DFT results

With r2SCAN shifted to the HSE06 gap, we obtain for CaHf(PO4)2 (Pnma) an absorption threshold for vertical transitions at α = 1 μm⁻¹ of 7.28 eV, a computed absorption onset energy minus bandgap of 0.17 eV, an absorption threshold for vertical transitions at α = 10 μm⁻¹ of 7.33 eV, an α at 589 nm (direct transitions only) of 0.00 per μm and a maximum theoretical PV efficiency for a 0.5-micrometer-thick absorber (direct absorption only) of 0.0 %.

With r2SCAN shifted to the HSE06 gap, we obtain for CsCO$_3$ (P2$_1$/c) an absorption threshold for vertical transitions at α = 1 μm⁻¹ of 6.53 eV, a computed absorption onset energy minus bandgap of 0.03 eV, an absorption threshold for vertical transitions at α = 10 μm⁻¹ of 6.55 eV, an α at 589 nm (direct transitions only) of 0.00 per μm and a maximum theoretical PV efficiency for a 0.5-micrometer-thick absorber (direct absorption only) of 0.0 %.

With r2SCAN+rVV10 shifted to the HSE06 gap, we obtain for Tl$_2$ReO$_2$F$_4$ (C2/m) an absorption threshold for vertical transitions at α = 1 μm⁻¹ of 3.29 eV, a computed absorption onset energy minus bandgap of 0.07 eV, an absorption threshold for vertical transitions at α = 10 μm⁻¹ of 4.87 eV, an α at 589 nm (direct transitions only) of 0.00 per μm and a maximum theoretical PV efficiency for a 0.5-micrometer-thick absorber (direct absorption only) of 0.7 %.

Calculations on the yttrium bismuth molybdenum oxide YBi$_3$Mo$_2$O$_{12}$ (C2/c) with r2SCAN shifted to the HSE06 gap yield an absorption threshold for vertical transitions at α = 1 μm⁻¹ of 3.99 eV, a computed absorption onset energy minus bandgap of 0.06 eV, an absorption threshold for vertical transitions at α = 10 μm⁻¹ of 4.05 eV, an α at 589 nm (direct transitions only) of 0.00 per μm and a maximum theoretical PV efficiency for a 0.5-micrometer-thick absorber (direct absorption only) of 0.0 %.

Calculations on C$_{14}$H$_{12}$BrNO$_2$ (Pc) with r2SCAN+rVV10 shifted to the HSE06 gap yield an absorption threshold for vertical transitions at α = 1 μm⁻¹ of 2.89 eV, a computed absorption onset energy minus bandgap of 0.00 eV, an absorption threshold for vertical transitions at α = 10 μm⁻¹ of 2.89 eV, an α at 589 nm (direct transitions only) of 0.00 per μm and a maximum theoretical PV efficiency for a 0.5-micrometer-thick absorber (direct absorption only) of 4.6 %.

Calculations on KHf(CO$_3$)(PO$_4$) (P2$_1$) with r2SCAN shifted to the HSE06 gap yield an absorption threshold for vertical transitions at α = 1 μm⁻¹ of 6.86 eV, a computed absorption onset energy minus bandgap of 0.01 eV, an absorption threshold for vertical transitions at α = 10 μm⁻¹ of 7.50 eV, an α at 589 nm (direct transitions only) of 0.00 per μm and a maximum theoretical PV efficiency for a 0.5-micrometer-thick absorber (direct absorption only) of 0.0 %.

Calculations on Pr$_3$Si$_2$S$_8$I (C2/c) with r2SCAN shifted to the HSE06 gap (remark: 4f levels left out) yield an absorption threshold for vertical transitions at α = 1 μm⁻¹ of 3.78 eV, a computed absorption onset energy minus bandgap of 0.26 eV, an absorption threshold for vertical transitions at α = 10 μm⁻¹ of 4.08 eV, an α at 589 nm (direct transitions only) of 0.00 per μm and a maximum theoretical PV efficiency for a 0.5-micrometer-thick absorber (direct absorption only) of 0.4 %.

With r2SCAN shifted to the HSE06 gap, we obtain for the zinc indium gallium oxide Zn$_2$InGaO$_5$ (P6$_3$/mmc) an absorption threshold for vertical transitions at α = 1 μm⁻¹ of 3.14 eV, a computed absorption onset energy minus bandgap of 0.08 eV, an absorption threshold for vertical transitions at α = 10 μm⁻¹ of 4.42 eV, an α at 589 nm (direct transitions only) of 0.00 per μm and a maximum theoretical PV efficiency for a 0.5-micrometer-thick absorber (direct absorption only) of 3.0 %.